{"formula": "C₁₂H₁₀Br₂FeN₂O₆", "sg": "P2₁/c, #14", "xc": "r2SCAN+rVV10", "hole effective mass along the c axis [mₑ]": 30}
{"formula": "Ag₂PdBa", "sg": "Cmcm, #63", "xc": "r2SCAN meta-GGA", "density of states at the Fermi energy [per eV per atom]": 0.33}
{"formula": "RuSc₆As₂", "sg": "P6̄2m, #189", "xc": "r2SCAN meta-GGA", "dip position in the reflection spectrum [nm]": 550, "reflectivity at the dip [%]": 35}
{"formula": "InRhTi", "sg": "P4/mmm, #123", "xc": "r2SCAN meta-GGA", "intraband plasma frequency [eV]": 2.01, "square root of the mean-square Fermi velocity [×10⁵ m/s]": 2.99, "ρ0λ product [×10⁻¹⁶ Ω m²]": 39.4, "min. plasma freq. [eV]": 1.78, "Drude plasma energy (maximum over directions) [eV]": 2.41, "resistivity–mean free path product along the best axis [×10⁻¹⁶ Ω m²]": 29.5}
{"formula": "Tl₆Te₃S", "sg": "C2/m, #12", "xc": "r2SCAN+rVV10", "reflectance at 450 nm [%]": 51, "reflectance at 550 nm [%]": 51, "reflectance at 633 nm [%]": 47, "reflectance at 650 nm [%]": 47}
{"formula": "Ga₁₂PdHo₄", "sg": "Im3̄m, #229", "xc": "r2SCAN meta-GGA", "closest Pd–Ga contact distance [Å]": 2.54, "nearest-neighbour spacing d(Ga–Ga) [Å]": 2.75, "closest Ho–Ga contact distance [Å]": 3.02}
{"formula": "NbLaSi", "sg": "I4/mmm, #139", "xc": "r2SCAN meta-GGA", "cell volume per atom [A^3/atom]": 23.2}
{"formula": "Zn₃Au₂Ba₃", "sg": "Cmcm, #63", "xc": "r2SCAN meta-GGA", "imaginary part of the interband dielectric function at 0.5 eV": 83, "imaginary part of the interband dielectric function at 0.75 eV": 51, "imaginary part of the interband dielectric function at 1 eV": 38, "imaginary part of the interband dielectric function at 1.25 eV": 27, "imaginary part of the interband dielectric function at 1.5 eV": 18, "imaginary part of the interband dielectric function at 2 eV": 9.6}
{"formula": "Au₂Pd₉Sb", "sg": "P4/mmm, #123", "xc": "r2SCAN meta-GGA", "cell volume per atom [A^3/atom]": 15.7}
{"formula": "Zr5Co2Pt", "sg": "I4/mcm", "xc": "r2SCAN meta-GGA", "real part of the dielectric function at 633 nm": -4.8, "dielectric loss factor ε″ at 633 nm wavelength": 23}
{"formula": "ZrCu3Ge2", "sg": "C2/m", "xc": "r2SCAN meta-GGA", "volume-normalised absorption cross-section of a small spherical particle in water over 400–700 nm [μm²/μm³]": 13, "volume-normalised absorption cross-section of a small spherical particle in water over 700–1350 nm [μm²/μm³]": 5.6}
{"formula": "Ru₁₂La₂As₇", "sg": "P6̄, #174", "xc": "r2SCAN meta-GGA", "enthalpy of formation [eV/atom]": -0.46}